DFT-PBEsol gives a freestanding sheet of TaMo3Se8 an electronic DOS in a window of about ±0.2 eV centered on the Fermi energy of 0.453 states/eV per atom.